Computed values

formula; space group; theory; remark; B/G ratio; longitudinal wave speed cL [km s⁻¹]; shear wave velocity [km s⁻¹]; Debye velocity [km s⁻¹]; Debye temp. [K]; minimum lattice thermal conductivity κ_min [W m-1 K-1]
AuNaS4O14; P2_1/c, #14; r²SCAN; -; 1.77; 3.06; 1.74; 1.93; 234; 0.60
PdSr2F6; Cmce, #64; r²SCAN; -; 2.62; 4.82; 2.43; 2.72; 325; 0.86
ZnBa2GeO; P2_1/m, #11; r²SCAN+rVV10; -; 1.79; 3.90; 2.21; 2.46; 247; 0.53
Hg2TeBr3; P2_1/c, #14; r²SCAN+rVV10; -; 2.54; 2.16; 1.10; 1.23; 117; 0.25
CoAgS2; R-3m, #166; r²SCAN; -; 2.97; 5.10; 2.46; 2.76; 319; 0.84
ScLa4; I4/mmm, #139; r²SCAN; metallic, and in good metals electrons carry most of the heat; 1.39; 3.02; 1.83; 2.02; 183; 0.34
Rh12Ti3Sc; P4/mmm, #123; r²SCAN; metallic, and in good metals electrons carry most of the heat; 1.93; 6.20; 3.43; 3.83; 471; 1.2
Pt2Pd3Mn; Cmmm, #65; r²SCAN; metallic, and in good metals electrons carry most of the heat; 2.88; 4.50; 2.19; 2.46; 298; 0.82